Computed values

a free-standing (001) film of 6 cation layers cut from antipolar orthorhombic (Pbca) ZrO2, indexed on a 10.1 × 5.3 × 5.1 Å cell, bare, doped with 1 Ti for Zr per 53 Å² cell, dopants in the outermost cation layer by r2SCAN on r2SCAN+rVV10 geometries (remark: the same calculation in r2SCAN+rVV10 missed its lab check) -> E_seg (vs. middle of the film, negative = favorable) -0.924 eV per Ti
the gas-phase ligand exchange NbH2Cl3 + BH3 → NbH3Cl2 + BH2Cl by collision-limit rate theory on ωB97M-V//ωB97X-D3(BJ) (remark: not checked against measurements; no saddle was found, and the real rate may be far lower; the pair may be trapped as a complex) -> log10 of the upper-bound bimolecular rate constant in cm³/(molecule·s) at 100 °C (high-pressure limit) -12.5, log10 of the upper-bound bimolecular rate constant in cm³/(molecule·s) at 200 °C (high-pressure limit) -11.7, log10 of the upper-bound bimolecular rate constant in cm³/(molecule·s) at 300 °C (high-pressure limit) -11.1, log10 of the upper-bound bimolecular rate constant in cm³/(molecule·s) at 400 °C (high-pressure limit) -10.7
anatase TiO₂ (I41/amd) doped with Ce on 3.12% of the Ti sites (9.1×10²⁰ cm⁻³), non-SOC calculation, ordered array of neutral impurities, host at its undoped r2SCAN lattice constants by LAK on r2SCAN geometries (remark: not checked against measurements) -> CB group velocity divided by that of the pristine host, corrected for supercell folding and taken at the level one electron per impurity atom would reach 0.81, spectral weight of the unfolded conduction band at the level corresponding to one electron per dopant 75 %, contribution of cerium orbitals to the conduction band at the hypothetical Fermi surface for one electron per dopant 14 %, pre-doping CB weight on the replaced atom at E_F for 1 e⁻ per dopant 3.0 %
all-amorphous HfO₂-on-InGaZn₄O₇ stack, O atom (bonded to 3 Hf at 2.02 to 2.38 Å and 1 Zn at 2.04 Å; 1.4 Å from the defect's centre; 3.5 Å into the amorphous HfO2 from the interface) at an O vacancy (charge +2; 3.1 Å into the amorphous HfO2 from the interface) in a stack by PBEsol ΔSCF on HSE06 geometries (remark: atoms' shifts narrowly missed their lab check; one small model of the interface; includes a wider rearrangement of the stack) -> ΔBE(O 1s) vs. the interior mean of defect-free amorphous HfO₂ 0.85 eV, O 1s initial-state shift with respect to the average binding energy in the interior of the amorphous HfO₂ without the defect 0.89 eV, core-hole screening part of the oxygen 1s XPS peak shift from the mean position inside the defect-free amorphous HfO₂ layer -0.04 eV
crystalline InGaZnO₄ (R3m) at a substitutional P doping level of 1.4×10²¹/cm³ (In-site fraction 11.1%), Ga and Zn ordered into separate layers, periodic C_1h impurity centers in the neutral charge state, lattice vectors from r2SCAN before doping, SOC off by TASK on r2SCAN geometries (remark: not checked against measurements; another form is close in energy, and other methods may prefer it) -> calculated centroid of the P s-derived gap state above the VBM 1.27 eV, calculated lower bound of the P s defect band in the gap, referenced to the VB edge 1.11 eV, calculated top of the in-gap P s band above the valence band maximum 1.32 eV, P s gap-state filling 100 %, P-projected weight of the P s-derived gap state 35 %
the reaction SiH2Cl2* → SiH2Cl* + Cl* on Si-terminated C54-TiSi2(111) precovered with 4.4 CH3CH(CH3)O per nm², 1.36 nm² cell by harmonic transition-state theory on rev-vdW-DF2 (remark: this method missed its lab check on clean surfaces' barriers; the layer has a lower arrangement that the search missed; the surface itself rearranges; counts from the reactant's rearranged layer; the top may be too high, as its layer is in a higher form than the reactant's; the search may have missed a lower arrangement of the layer; getting through the layer probably has a higher barrier) -> log₁₀ of the reaction probability per gas-surface collision at 300 °C, without blocking by the layer -14.0
GaAs:Y (F-43m, N_Y = 3.4×10²⁰ cm⁻³, 1.56% of Ga sites), non-SOC calculation, ordered array of neutral impurities, host at its undoped r2SCAN lattice constants by LAK on r2SCAN geometries (remark: not checked against measurements) -> no. of free carriers per dopant (host conduction or valence band) 0.00
Na adatom on Zn(0001) by RPBE (remark: the same calculation in r2SCAN+rVV10 missed its lab check on barriers; a barrier under about 0.01 eV isn't resolved) -> lowest hopping diffusion barrier 0.000 eV
hydroxylated (101) face of α-cristobalite SiO₂ with 4.9 OH nm⁻² present as single silanols, band of the O-H stretch of OH bonded to Hf (the highest in wavenumber of 3 such; one mode per cell) at the reacting site before the step Hf-O-H* + AlMe3 → Hf-O-AlMe2* + CH4 (earlier: HfCl4 binds at O-H and loses Cl as HCl, then H2O replaces the grafted group's Cl with OH, releasing HCl (three times)), cell area 1.6 nm² by rev-vdW-DF2 (remark: not checked against measurements) -> per-cell infrared absorption intensity for light polarized normal to the surface 99 km/mol
a-In–Ga–Zn–O with cation ratio In:Ga:Zn = 4:1:1, O atom (neighbours In at 2.02 Å (which has 5 O), In at 2.03 Å (6 O), Zn at 2.09 Å (5 O); 3.99 Å from the defect) at an O vacancy (charge +2; the missing O was bonded to 4 In; nearest metals In at 2.0 Å, In at 2.6 Å, In at 2.6 Å, In at 2.7 Å and In at 3.6 Å), broadening width 1 eV, energies corrected to reproduce the experimental peak in ZnO by r2SCAN with a full core hole (remark: not checked against measurements; a learned potential made the glass; includes a lasting rearrangement of the glass) -> oxygen K-edge photoabsorption cross section at peak 1 of 4 0.78 Mb, σ_peak (O K-edge, 2nd of 4 peaks) 0.74 Mb, oxygen K-edge X-ray absorption cross section at peak 3 of 4 0.69 Mb, σ_peak (O K-edge, peak 4 of 4) 0.41 Mb
ZnO in the flat-layer P6_3/mmc-type hexagonal structure (planarity imposed), with Na on 4.17% and In on 4.17% of cation sites, no applied stress, one SQS realization with cell contents Zn₄₄Na₂In₂O₄₈ by LDA (remark: not checked against measurements) -> total energy relative to the wurtzite structure 100.4 meV per formula unit
HCOOH(ads) on Mo(110) precovered with cyclopentadienyl (Cp) groups at 2.3 per nm², surface cell area 1.75 nm² by rev-vdW-DF2 -> q_Bader(ads) -1.06 e, adsorption-induced work function change 0.05 eV
clean In₀.₅Ga₀.₅As(110), Si atom (in Cl5Si2; bonded to 3 Cl and Si) of reacted Si2Cl6 (split into Cl5Si2 (on As) and Cl (on Ga)), surface coverage 0.69 nm⁻² by r2SCAN ΔSCF on r2SCAN+rVV10 geometries (remark: its lab check passed, but had no case like this; the alloy is an ordered stand-in; other products may be lower) -> Si 2p3/2 core-level binding energy (CLBE, from the surface's pre-adsorption vacuum level, aligned to one measured peak) 107.83 eV
Co hopping along the Ir/TiN coincidence interface (Ir(111) ∥ TiN(111), Ti-terminated), periodic interface cell with 16:13 surface cells, 13.9° between the lattices, TiN strain 0.8% × 0.8% by r²SCAN (remark: this method missed its lab check; an idealized interface) -> [1̄01] diffusion activation energy, migration plus any defect formation 3.85 eV, [12̄1] diffusion activation energy, migration plus any defect formation 3.85 eV, activation energy in the easiest direction minus the bulk value -0.21 eV, lowest grain-boundary diffusion activation energy relative to bulk, including the segregation energy -0.32 eV
β-Si3N4(0001) with 6.0 OH and 6.0 NH per nm², C atom (bonded to H, O and 2 C) of intact adsorbed AlMe2(OiPr), coverage 0.67 per nm² by r2SCAN on r2SCAN+rVV10 geometries (remark: the surface is metastable, as it has a lower form) -> ground-state Bader charge of C 0.47 e, Bader charge on C in the core-hole state, including the charge of the hole -0.58 e, adsorbate's uptake of Bader electrons in response to core ionisation (overstates the charge transfer) 0.09
monoclinic ZrO2 [P21/c], F on O's site next to Nb on Zr's site, charge +1, spin 1/2, on the O site with 3 Zr at a mean 2.09 Å, about C1 symmetry, nucleus: Zr with 7 O at 2.05 to 2.26 Å, 3.4 Å from the atom with the most spin by PBEsol on HSE06 geometries (remark: not checked against measurements) -> ⁹¹Zr quadrupole coupling constant C_Q -26.2 MHz
dissociation of adsorbed cyclo[CH(CH₂CH₃)CH₂CH₂CH₂CH₂] into cyclo[C(CH₂CH₃)CH₂CH₂CH₂CH₂]* and H* on Ir(100) by harmonic transition-state theory on r2SCAN+rVV10//rev-vdW-DF2 (remark: the same calculation in rev-vdW-DF2 missed its lab check on barriers) -> log10 k_fwd (s⁻¹) at 200 °C 7.5, log10 k_fwd (s⁻¹) at 300 °C 8.4, log10 k_fwd (s⁻¹) at 400 °C 9.0, log10 of the reverse reaction rate per site in s⁻¹ at unit coverages and 300 °C 4.9, log10 of the fraction of gas-phase collisions with the surface that lead to reaction at 300 °C 0.0
NH₂-treated Ga dangling bond (N3 back-bonded) near the Si₃N₄/Al₀.₂₅Ga₀.₇₅N interface on the polar faces, in Al₀.₂₅Ga₀.₇₅N, 0.6 Å from the metal-polar Al₀.₂₅Ga₀.₇₅N(0001)/Si₃N₄ interface (no. 1) by r²SCAN (remark: one site in one model; a metastable level in HSE06; the glass itself may hold the carrier; a lower structure may be missing; the passivant also bonds to other atoms; the carrier is trapped on other atoms nearby; its depth differs with its charge; the same calculation in HSE06 missed its lab check) -> thermodynamic charge-state transition energy (+1/0) from the valence band top of Al₀.₂₅Ga₀.₇₅N 0.39 eV
InGaZnO₄ [P2/m], pair made of Hf at the In position and an O interstitial, cation-ordered structure, In site coordinated by 6 O, average distance 2.19 Å, total magnetic moment 1 μB for q = +2 and 0 μB for q = +1 by r²SCAN (remark: one charge would lose its carrier to a band; such barriers missed their lab check, and real ones can be far lower) -> classical electron-capture energy barrier from the crossing of the configuration-coordinate curves, initial charge +2 0.15 eV
a 6-atom Re cluster on bare cubic TaN(100), distorted by PBEsol (remark: a soft, vacancy-free slab, unlike the real crystal; the same calculation in r2SCAN+rVV10 missed its lab check; reactions weren't searched for, so a lower one may exist) -> energy of a surface-bond-breaking form relative to the ground-state intact form -1.74 eV
aqueous-phase scission of the silicon–oxygen bond in Si(OH)₂F-OSiH₃ (a molecular model for SiO₂) by the HF₂⁻ ion, associative attack at 1 molar etchant, with 4 more water molecules included explicitly by ωB97M-V/C-PCM//B3LYP-D4 (remark: this method missed its lab check; in ωB97M-V/SMD it lies below a neighboring minimum, so is no barrier from that side) -> ΔG‡(TS2, H transfer) measured from the separated reactants at 25 °C 27.5 kJ mol⁻¹
Ge(111) with a monolayer of H (one on each outermost Ge atom), etch step (*Ge)SiH(OH)2 + H2O(g) → *GeH + SiH(OH)3(g) (H2O breaking the last Si-Ge back bond), 1.25 nm² surface cell by transition-state theory on HSE06-D3(BJ)//r2SCAN+rVV10 with a ωB97M-V cluster correction (remark: r2SCAN+rVV10 missed its lab check on barriers) -> log₁₀ of the barrier-crossing rate (s⁻¹ per free site) from the gas phase at 25 °C and 1 Torr -11.7, log₁₀ of the barrier-crossing rate (s⁻¹ per free site) from the gas phase at 250 °C and 1 Torr -5.7, log₁₀ of the barrier-crossing rate (s⁻¹ per free site) from the gas phase at 600 °C and 1 Torr -2.5, base-10 logarithm of the first-order rate constant in s⁻¹ for reaction of the adsorbed reactant at 25 °C -7.0, base-10 logarithm of the first-order rate constant in s⁻¹ for reaction of the adsorbed reactant at 250 °C 1.2, base-10 logarithm of the first-order rate constant in s⁻¹ for reaction of the adsorbed reactant at 600 °C 5.6
chlorinated α-Al₂O₃(0001) with surface densities of 5.1 nm⁻² terminal Cl and 5.1 nm⁻² bridging OH, reaction O-H* + ZrCl4 → O-ZrCl3* + HCl (first ligand exchange), 1.37 nm² supercell by r2SCAN+rVV10 -> length of the newly formed Zr–O bond in the product 2.27 Å
carbon occupying an arsenic lattice site near the interface of Al₂O₃ on As-terminated In₀.₅Ga₀.₅As(001), distance from interface 1 3.8 Å, within In₀.₅Ga₀.₅As, upper (001) face ending in As and adjoining Al₂O₃ by HISS (remark: one site in one model; shallow levels aren't counted) -> charge state stable throughout the band gap of In₀.₅Ga₀.₅As -1 e